Calculated properties

revTPSS gives W2S5O (I4/mmm) (remark: doubtful: it includes the strain energy of another functional's geometry) an energy of mixing ΔE$_{mix}$ (reference states: WO$_3$ and WS$_3$, both in space group Pm-3m) of 43.45 meV per atom.

PET-OMAD-S (machine-learned potential) gives tetragonal WS$_2$O (P4/mmm) (remark: doubtful: the cell and its end members may not have kept one structure) an energy of mixing ΔE$_{mix}$ (reference states: WO$_3$ and WS$_3$, both in space group Pm-3m) of -3.284 meV per atom.